Calculated properties

1. Al2O3 with an amorphous structure, reaction Al-O + H2 → Al-H + H-O of one molecule with one Al-O bond, a single typical 1.83 Å bond between the attacked Al (bound to 5 O) and the leaving O (bound to 3 Al, angles to the bond 98° and 107°): rev-vdW-DF2 on r2SCAN+rVV10 geometries (remark: not checked against measurements; a learned potential made the glass; the search is unsure in glasses with a metal) pre-reactive complex energy relative to the separated reactants (free molecule and empty glass) 1.20 eV
2. clean W(110), MoO2Cl2 adsorbed on a full inhibitor layer of (dimethylamino)trimethylsilane (bound by SiMe3(NMe2) → SiC5H14N* + ½ H2; 2.0 per nm²), less one molecule per cell,, cell footprint 1.48 nm²: transition-state theory on r2SCAN+rVV10 (remark: not checked against measurements; the adsorbed precursor has a lower state, perhaps behind a barrier; with estimated vibrations) Arrhenius activation energy of molecular desorption at 400 °C 5.00 eV, log10 of the pre-exponential for desorption of the adsorbed molecule without reaction, in s⁻¹, at 400 °C 18.0, log10 of the rate coefficient for molecular desorption in s⁻¹ at 250 °C -30.2, log10 of the rate coefficient for molecular desorption in s⁻¹ at 400 °C -19.4, log10 of the rate coefficient for molecular desorption in s⁻¹ at 550 °C -12.6
3. gas-phase dissociation SiH2(SMe) → SiH2 + SMe: CCSD(T)//ωB97X-D3(BJ) (remark: not checked against measurements) D_0 2.68 eV
4. rutile titanium dioxide, point defect Br_O: r2SCAN with HSE06 band edges (remark: a further charge may be stable; this method missed its lab check) max. stable charge state q 1 e, minimum stable charge q_min 0.00 e
5. gas-phase reaction GeMe3(OMe) → GeHMe3 + HCHO: ωB97M-V//PBE0-D3(BJ) (remark: not checked against measurements) reaction enthalpy at 298 K 127.8 kJ/mol, reaction free energy at 298 K and 1 bar 85 kJ/mol, reaction free energy at 500 K and 1 bar 54 kJ/mol, reaction free energy at 700 K and 1 bar 24 kJ/mol
6. amorphous In-Ga-Zn oxide (In:Ga:Zn = 1:1:4), In atom (neighbours O at 2.11, 2.18, 2.18, 2.23, 2.25 and 2.35 Å; nearest metal Zn at 3.03 Å; 4.49 Å from the defect) at an O vacancy (charge +1; the missing O was bonded to 4 Zn; nearest metals Zn at 1.8 Å, Zn at 1.9 Å, Zn at 2.0 Å, Zn at 2.3 Å and Ga at 3.5 Å): HSE06 on r2SCAN geometries (remark: not checked against measurements; a learned potential made the glass; this method's Ga and In couplings were 30 to 70% too small in two measured radicals; the isotropic part lacks core polarization; this form is never the stable one in HSE06) ¹¹⁵In hyperfine tensor average (A_xx + A_yy + A_zz)/3 30.7 MHz, ¹¹⁵In hyperfine coupling tensor principal component (smallest in magnitude) 30.1 MHz, second-strongest principal hyperfine coupling to the indium-115 nucleus 30.2 MHz, A_max(¹¹⁵In) (hyperfine principal value of largest magnitude) 31.8 MHz
7. LiIrAl2 in Fm-3m: GGA-PBEsol (remark: not checked against measurements) squared free-carrier (Drude) plasma energy 50.4 eV²
8. Pca2₁ Hf0.5Zr0.5O2 with 6.25% Cr on cation sites, compensated by vacancies on 1.56% of O sites, 0 GPa, one Hf15Zr15Cr2O63 quasirandom supercell, spatially uniform +P to −P switching, tetragonal pathway: LDA (remark: not checked against measurements; the tetragonal structure is distorted) ferroelectric switching barrier 74.2 meV per formula unit, energy of the polarization-reversed state with respect to the starting state, for a fixed dopant arrangement 29.6 meV per formula unit, c-axis spontaneous polarization, half the polarization change on switching 51.0 μC cm⁻²
9. the gas-phase dissociative electron attachment e⁻ + RhCp(py) → RhCp⁻ + pyridine, py: pyridine: PBE0-D3(BJ)//ωB97X-D3(BJ) (remark: not checked against measurements) 0 K thermochemical limit for the reaction 1.41 eV
10. gas-phase ligand exchange between TiF4 and Al(CH3)3 to form Ti(CH3)F3 and Al(CH3)2F: r2SCAN-D4//ωB97X-D3(BJ) (remark: not checked against measurements) 298 K enthalpy of the transition structure for elementary step 2 of 2 on the singlet PES relative to infinitely separated reactants -41.4 kJ/mol
11. ruthenium, migration of the Co_Ru–Va_Ru pair, path: the lowest for long-range travel: GGA-PBEsol E_mig 2.08 eV
12. an O vacancy near the interface of SiO2 on the polar faces of 4H-SiC, 4.0 Å into the amorphous SiO2 from interface 1, the Si face, (0001), of 4H-SiC against SiO2, at a site bonded to 2 Si: HSE (remark: one site in one model) total spin moment in charge state +1 1 Bohr magnetons, shortest Si–Si internuclear distance across the vacancy with defect charge q = +1 3.08 Å, largest Hirshfeld atomic magnetic moment, on Si, in charge state +1 0.68 Bohr magnetons
13. rutile-type TiO2 with 1 Ge substituted for Ti per 8 formula units, coherent (101) epilayer on SnO2 substrate, SG P1: r2SCAN+rVV10 (remark: not checked against measurements) effective coordination number (ECoN) of Ge 5.5, maximum displacement d_max of Ge from its ideal site 0.11 Å, maximum displacement d_max of O from its ideal site 0.12 Å
14. H-covered Si(111) surface, apart from the reacting sites, reaction Si2H6(g) → SiH3* + SiH3* (dissociative adsorption) at two neighbouring top atoms (bare Si and bare Si), cell cross-section 1.15 nm² parallel to the surface: r2SCAN+rVV10 (remark: this method missed its lab check on barriers) energy barrier measured from the adsorbed state 0.55 eV, transition state energy with respect to the isolated reactants 0.25 eV, barrier for the reverse reaction 3.03 eV, overall activation energy, largest rise from any state to a later one 0.55 eV
15. one Au atom on free-standing pristine graphene, at 4% biaxial tension: RPBE on r2SCAN+rVV10 geometries (remark: not checked against measurements) trans-sheet penetration energy barrier measured from the as-landed position 9.39 eV
16. low quartz (silica), point defect Bi_Si, minimum-energy configuration at every charge state: r²SCAN (remark: not checked against measurements) trace of the relaxation volume tensor for q = +1, E_F at the VBM 7.3 Å3, relaxation volume at charge +1, Fermi level at the bottom of the conduction band 22.2 Å3, slope of defect formation energy vs. (001) biaxial tensile strain, charge state +1, Fermi level at VBM -18 meV/%, dE_f/dε for uniaxial stress ∥ [100] (ε > 0 in tension, q = +1, E_F = E_VBM, min. over orientations) -22 meV/%, upper limit over orientations of the formation energy vs. tensile strain slope, uniaxial stress along [100], charge +1, Fermi energy at the valence band edge 22 meV/%
17. an isolated pair of neutral Ge and Mo atoms, lowest electronic state found, relative to the separate atoms: scalar-relativistic ωB97M-V (remark: not checked against measurements) interaction energy at a separation of 2.2 Å -1.269 eV
18. the gas-phase reaction PCl3 + HF → PFCl2 + HCl: transition-state theory on PBE0-D3(BJ) (remark: not checked against measurements; the barrier from the reactants' complex may be much higher) decadic logarithm of the rate per molecule (s⁻¹) at T = 200 °C with 100 Pa of the co-reactant -11.7, decadic logarithm of the rate per molecule (s⁻¹) at T = 300 °C with 100 Pa of the co-reactant -9.1, decadic logarithm of the rate per molecule (s⁻¹) at T = 400 °C with 100 Pa of the co-reactant -7.2
19. slab model of the tetragonal Hf0.5Zr0.5O2 (100) surface (P42/nmc, free-standing, 7 cation layers), 3.6 x 3.6 x 5.2 Å reference cell for hkl, interleaved Hf and Zr planes, uncovered surfaces: LDA on r2SCAN+rVV10 geometries (remark: not checked against measurements) energy of the parent bulk crystal relative to the bulk monoclinic (P21/c) phase 84.5 meV per cation
20. the gas-phase dissociative ionization e⁻ + AlEtCl → AlEt + Cl⁺ + 2 e⁻: B2GP-PLYP-D3(BJ)//ωB97X-D3(BJ) (remark: not checked against measurements) 0 K thermochemical limit for the reaction 16.56 eV
21. oxygen vacancy with 2 incorporated hydrogen atoms near the interface of amorphous HfO2 on amorphous In2O3, 1.0 Å into the a-HfO2 from interface 1: HISS (remark: one site in one model; shallow levels aren't counted; the passivant doesn't stay bonded at the defect) thermodynamically stable charge state for all Fermi levels in the gap of amorphous In2O3 4 e
22. an adatom of K on free-standing monolayer 2H-MoTe2: HSE (remark: depends on the cell's size; such values missed their lab check) (+/0) defect level above the top of the valence band 1.00 eV, (+/0) defect level below the bottom of the conduction band 0.56 eV, defect level ε(+1/0) with respect to the vacuum level -4.21 eV
23. amorphous oxide with a metal composition of In:Ga:Zn = 1:3:2, O atom (bonded to 1 In, 1 Ga and 1 Zn; 2.98 Å from the defect) at an O vacancy holding one H (charge -1; as H on metal; the missing O was bonded to 2 In and 1 Ga; nearest metals In at 1.4 Å, In at 1.8 Å, Ga at 2.3 Å, Zn at 3.4 Å and Zn at 3.4 Å): r²SCAN (remark: such values missed their lab check; a learned potential made the glass; metals trap two of the electrons, and in HSE06 such forms are almost never as stable as charge +1) nuclear quadrupole coupling constant C_Q of ¹⁷O -4.61 MHz, EFG asymmetry parameter η 0.63
24. Si2ON2 in Cmc21, Al on Si's site: r2SCAN with HSE06 band edges + a polaron self-interaction correction (remark: the host's gap may be too narrow; this method missed its lab check) (0/−) defect level above the top of the valence band 1.42 eV, (0/−) defect level below the bottom of the conduction band 5.19 eV